DFT results

Co2OsGe4Te2 (space group Pc) was studied in r²SCAN, where its enthalpy of formation equals -0.01 eV per atom.
Within r²SCAN, a neutral indium vacancy defect in V2In2N (space group R-3m) is found to have a total magnetic moment change ΔM upon vacancy formation of 0.85 μB.
Within r²SCAN+U, MnAl3Cr4O12 (space group P-1) is found to have a mass per unit volume of 4.77 g/cm^3 and a formation energy ΔEcp relative to the most competing phases of 35 meV atom⁻¹.
the ordered Mg0.5Cd0.5S(10-14) surface (space group R-3m) was studied in r²SCAN+rVV10, where its specific surface energy equals 0.59 J/m².
A (110) slab of niobium monoxide (NbO) (space group Pm-3m) was studied in learned potential, on a structure that it relaxed and DFT didn't, where its E_ads(N) from an ML potential on its own relaxed geometry without DFT relaxation equals -1.80 eV.
Ba11BiCu6W6O36 (space group P1) was studied in r²SCAN+U, where its bulk modulus B equals 117 GPa.
Within r²SCAN, the (0001) surface of Hg2Nb9N8 (space group R3m) is found to have a specific surface energy of 0.59 J/m².
W8Al (space group I4/mmm) was studied in r²SCAN, where its enthalpy of formation equals 0.03 eV per atom.
Ba2NiPtO6 (space group P31m) was studied in r²SCAN+U, where its theoretical bandgap energy equals 1.41 eV.
Within r²SCAN, Ti2BC (space group P-3m1) (no spin) is found to have an atomic volume of 10.7 Å³/atom.
Within r²SCAN, Ca4ZnO5 (space group I4/m) is found to have an atomic volume of 12.9 Å³/atom.
Within r²SCAN, Nd8O9Se3 (space group P21/m) is found to have a bulk modulus B of 84 GPa.
Within r²SCAN, ZnUO4 (space group Pbcn) is found to have a bulk modulus B of 138 GPa.
SiTeCl2 (space group Cmcm) was studied in HSE06, where its magnetization M equals 0.00 μB per atom.
Within r²SCAN+rVV10, Ac3TlO (space group Pm-3m) is found to have a theoretical bandgap energy of 0.00 eV.
ordered In0.5Al0.5Sb0.0625As0.9375 (space group P2221) was studied in r²SCAN+rVV10, where its atomic volume equals 25.6 Å³/atom.